DFT results

uncovered Pt(111) substrate, one impact of a neutral 14.3 eV Xe atom, incident at 45° from the normal, on a line that passes 0.44 Å from Pt at the top and 1.89 Å from Pt at the top, slab at 0 K | PBEsol molecular dynamics (remark: not checked against measurements; one trajectory, not a mean) | final translational energy E_f of scattered Xe: 4.98 eV | retained energy fraction of reflected Xe: 34.8 %